Calculated properties

Task: estimate the vdW-DF2 result for Cl2 adsorbed on W(110)-(2×1)-O with 0.5 ML O in threefold hollows (coverage 0.88 per nm², reacted: split into 2 × Cl (on W), 1 Cl-Cl bond opened).
Answer: length of the shortest adsorbate-to-surface Cl-W bond 2.55 angstrom

Task: estimate the r2SCAN+rVV10 result for AlCl3 precursor or reactant on an unpassivated monoclinic WO3(001) surface (adsorbed as the whole molecule, 0.92 per square nanometre).
Answer: length of the shortest adsorbate-to-surface Cl-W bond 2.87 angstrom, length of the shortest adsorbate-to-surface Al-O bond 1.78 angstrom and maximum change in Al–Cl bond length upon adsorption 0.125 angstrom

Task: estimate the r2SCAN+rVV10 result for atomic Cl adsorbed on bare tetragonal W2N(001), of the β-Mo2N type (0.68 adsorbates per nm²) (remark: the surface is metastable, as it has a lower form).
Answer: length of the shortest adsorbate-to-surface Cl-W bond 2.54 angstrom